* structurally rearranged model of a-Si$_3$N$_4$ with F and NH species, one impact of a neutral 50 eV Ar atom, incident at 75° from the normal, on a line that passes 1.95 Å from F 0.4 Å below the top and 1.99 Å from H 0.7 Å above the top, slab at 0 K, depths below the host's highest atom, negative above it: r2SCAN molecular dynamics (remark: one trajectory, not a mean; a learned potential made the glass) distance from the projectile to its nearest atom (at 0.8 fs) 3.09 Å, distance from the projectile to its nearest atom (at 5 fs) 2.80 Å, distance from the projectile to its nearest atom (at 9.2 fs) 2.65 Å, distance from the projectile to its nearest atom (at 13.4 fs) 2.67 Å, distance from the projectile to its nearest atom (at 17.6 fs) 2.84 Å, distance from the projectile to its nearest atom (at 21.8 fs) 3.13 Å